Calculated properties

| crystal | symmetry | case | method | remark | result |
|---|---|---|---|---|---|
| InGaZnO4 (amorphous, quench rate = 270 K/ps) | - | O atom (bonded to 1 In, 1 Ga and 2 Zn; 3.48 Å from the defect) at interstitial H (charge -1; as a hydroxyl; nearest metals Zn at 2.4 Å, Zn at 2.5 Å, Ga at 2.5 Å, Zn at 2.9 Å and Zn at 3.1 Å) | DFT (r2SCAN) | such values missed their lab check; a learned potential made the glass; metals trap two of the electrons, and in HSE06 such forms are almost never as stable as charge +1 | quadrupole coupling C_Q of ¹⁷O -2.28 MHz; field-gradient asymmetry η 0.43 |
| gas-phase dissociative electron attachment e⁻ + n-C4F9 → 1-C4F8 + F⁻ | - | parent molecule: nonafluorobutyl radical | ωB97M-V//ωB97X-D3(BJ) | not checked against measurements | thermochemical threshold energy at 0 K -0.90 eV |
| gas-phase reaction ZrF4 → ZrF3 + F | - | - | r2SCAN-D4//PBE0-D3(BJ) | not checked against measurements | reaction enthalpy at 298 K 650.8 kJ/mol |
| gaseous Ge(OEt)2 | - | name: diethoxogermanium | PBE0-D3(BJ)//ωB97X-D3(BJ) | not checked against measurements | vertical ionization energy 9.31 eV; adiabatic ionization energy (the cation is rearranged) 8.43 eV; adiabatic electron affinity 0.33 eV; anion vertical detachment energy 0.86 eV |
| rutile stannic oxide | P42/mnm, #136 | O_i, ground-state structure at each charge state q | hybrid DFT (HSE06) | not checked against measurements | transition level above valence band (+2/+1) 0.35 eV; pressure coefficient of the transition level's height above the valence band (+2/+1) 5 meV/GPa; pressure coefficient of the transition level's depth below the conduction band (+2/+1) 50 meV/GPa |
| amorphous SiO2 with 4.1 OH per 100 Å² of surface | - | tricarbonyl(cycloheptatriene)molybdenum adsorbed on a full inhibitor layer of (dimethylamino)trimethylsilane (bound by SiMe3(NMe2) + H* → SiC3H9* + C2H7N; 2.8 per nm²), lateral cell area: 1.45 nm² | r2SCAN+rVV10 | not checked against measurements; one patch of a glass that a learned potential made; the slab has a lower form | molecular adsorption energy (negative if bound) -0.62 eV |
| PH on the Al/Ir-terminated (110) surface of IrAl | - | - | rev-vdW-DF2 | - | shortest bond from adsorbate P to surface Ir 2.40 Å; shortest bond from adsorbate P to surface Al 2.57 Å; shortest bond from adsorbate H to surface Al 2.00 Å; P-H bond length within the adsorbate 1.49 Å |
| reaction InF2(OH)(g) + e⁻ → InF2⁺(g) + OH⁻(g) + e⁻ | - | - | ωB97M-V//ωB97X-D3(BJ) | not checked against measurements | thermochemical threshold energy at 0 K 10.68 eV |
| organosilicate glass (SiCOH) with one methyl group to three Si (modelled as Si30C10O55H30) | - | one NH3 molecule, at one cell's lowest site, centred 2.22 Å from the nearest atom of the undisturbed glass, closest contact N to Si 2.01 Å, at rest | r2SCAN+rVV10 | the glass is a bond-switching model | harmonic wavenumber of the guest with the glass held still (highest mode) 3550 cm-1; harmonic wavenumber of the guest with the glass held still (2nd highest mode) 3520 cm-1; harmonic wavenumber of the guest with the glass held still (3rd highest mode) 3420 cm-1; harmonic wavenumber of the guest with the glass held still (4th highest mode) 1630 cm-1; harmonic wavenumber of the guest with the glass held still (5th highest mode) 1620 cm-1; harmonic wavenumber of the guest with the glass held still (6th highest mode) 1320 cm-1 |
| gas-phase ligand exchange Ir(C2H4)2Cp + AlCl3 → Ir(C2H4)2Cl + AlCpCl2 | - | - | ωB97M-V//ωB97X-D3(BJ) | not checked against measurements | reaction enthalpy at 298 K 173.6 kJ/mol; Gibbs energy of reaction at 100 °C and 1 bar 161.9 kJ/mol; Gibbs energy of reaction at 200 °C and 1 bar 158.8 kJ/mol; Gibbs energy of reaction at 300 °C and 1 bar 155.8 kJ/mol; Gibbs energy of reaction at 400 °C and 1 bar 152.8 kJ/mol |
| iridium monosilicide (IrSi) | Pnma, #62 | nitrogen trapped by the silicon vacancy | DFT (r2SCAN) | not checked against measurements | log10 of the vacancies per host atom needed to trap half of the N (100 °C) -14.4; log10 of the vacancies per host atom needed to trap half of the N (400 °C) -8.3; log10 of the vacancies per host atom needed to trap half of the N (800 °C) -5.5 |
| SiH4 adsorbed on the Mo(110) surface precovered with 10.7 × 10^14 O atoms/cm² | - | simulation cell of 1.12 nm² in the surface plane | r2SCAN+rVV10//rev-vdW-DF2 | the same calculation in rev-vdW-DF2 missed its lab check on clean surfaces; an adsorbed state may be short-lived; it may split as it lands; the layer has a lower arrangement that the search missed; it binds differently on the clean surface | change in adsorption energy from the clean surface (positive if weaker) 1.99 eV |